RuIr3 (Fmmm); HSE06; volume: 13.8 Å³/atom
W2Nb2VTaC6 (Amm2); r2SCAN+rVV10; formation energy: -0.38 eV/atom
V2GaC (P63/mmc); optB86b-vdW; volume: 11.8 Å³/atom
In2LiSbTe2 (I-4m2), biaxial ε_∥ = +1.5%, (110) plane; PBEsol (remark: without LO-TO splitting); highest zone-center phonon: 321 cm-1
Al2GaZnCd (I4mm); PBEsol+D3; volume: 17.9 Å³/atom
Ti4SiGe3 (Cm), on the lattice of Sn4SiGe3; HISS; calculated band gap: 0.00 eV
TaNbWMo (P4mm); HSE06; density of states within about 0.2 eV of the Fermi level: 0.592 states/eV per atom; mean Fermi velocity: 7.371 10⁵ m/s; shear modulus (Hill average): 65.30 GPa; Young's modulus (Hill average): 180.2 GPa; elastic constant C11: 395.5 GPa; elastic constant C12: 178.3 GPa [experimental value: TaNbWMo (Im-3m): Young's modulus 220 GPa (296 K, from compression stress-strain curve, compression test)]
K2NaI3 (P-3m1); optB88-vdW; volume: 39.8 Å³/atom
AsNO (P32); r²SCAN; density: 4.410 g/cm³; mean distance to the nearest neighbour: 1.738 Å; lattice constant a: 4.920 Å; lattice constant c: 5.653 Å; mean distance from the As site to its 4 nearest neighbours: 1.747 Å
Ta3VW4 (Cmmm); PBEsol; volume: 16.0 Å³/atom
RbSi (P3m1); r2SCAN+D3(BJ); density of states within about 0.2 eV of the Fermi level: 0.333 states/eV per atom
ErSr3Mg8 (P-4m2); HSE06; magnetic moment: 0.18 μB/atom
SnGeSi (P3m1), biaxial ε_∥ = -2%, (0001) plane; GFN1-xTB (tight binding) (remark: without LO-TO splitting); highest zone-center phonon: 443 cm-1
AuLiH2 (R-3m), uniaxial strain ε = -3% along [0001]; PBEsol on HSE06 bands+SOC (remark: doubtful); hole mobility at 300 K (mean over directions): 536.4 cm²/(V s); hole mobility at 300 K (along the stress): 115.1 cm²/(V s); hole mobility at 300 K (across the stress, on average): 747.0 cm²/(V s)
CdPb2S2Se (P1); HSE06; volume: 27.2 Å³/atom
Ti3Se2S4 (C2/m), pressure: 2 GPa; rVV10; volume: 19.7 Å³/atom
Ag3ZrY2 (P-3m1); PBEsol; calculated band gap: 0.00 eV
PdAuSn4 (P4/mmm); HISS; density of states within about 0.2 eV of the Fermi level: 0.321 states/eV per atom
NaClF (I4/mmm); r²SCAN (remark: without LO-TO splitting); highest zone-center phonon: 484 cm-1
Al2In2N3As (Cmm2); r²SCAN; density: 5.396 g/cm³; mean distance to the nearest neighbour: 2.057 Å; lattice constant a: 6.836 Å; lattice constant b: 7.180 Å; lattice constant c: 5.022 Å; mean distance from the In site to its 4 nearest neighbours: 2.293 Å
ordered Mg0.25Zn0.75Se (Pmm2); HSE06 (remark: doubtful: it includes the strain energy of another functional's geometry); formation energy: -1.00 eV/atom
rutile (TiO2); r2SCAN+D3(BJ)-ATM; calculated band gap: 2.23 eV [experimental value: band gap 3.0 eV (rutile)]
SbGaO2S (P4mm); r²SCAN; hole mass (harmonic mean over directions): 0.619 m_e
CdCu2GeS2Se2 (Fmm2); SCAN+rVV10; formation energy: -0.44 eV/atom
SnAuLa (P63mc), biaxial ε_∥ = +1%, (0001) plane; r²SCAN (remark: doubtful: the average over energy may be far from the value at the Fermi level itself, and can even change the other way); density of states within about 0.2 eV of the Fermi level: 0.219 states/eV per atom
ordered Cd0.75Zn0.25Se (P-4m2); PBEsol; elastic constant C13: 48.40 GPa; elastic constant C33: 70.83 GPa; elastic constant C44: 24.95 GPa; Poisson's ratio (Hill average): 0.354; longitudinal speed of sound in a polycrystal: 3.760 km/s; transverse speed of sound in a polycrystal: 1.786 km/s
cubic TaKO3; PBEsol; lowest optical phonon at the zone centre (negative if imaginary): 59.25 cm⁻¹
PtSrO3 (P63mc); TPSS; volume: 14.8 Å³/atom
NiWF6 (R-3); r²SCAN (remark: doubtful); hole mass (harmonic mean over directions): 2.870 m_e
ZnNb2 (P4/nmm); r2SCAN+SOC; volume: 17.0 Å³/atom
TlCdN3O6 (R3); SevenNet-0 (machine-learned potential); formation energy: -0.50 eV/atom
Zn2AgCuRb2Se4 (C2/m), uniaxial strain ε = -2.4% along [100]; r²SCAN (remark: without LO-TO splitting); highest zone-center phonon: 312 cm-1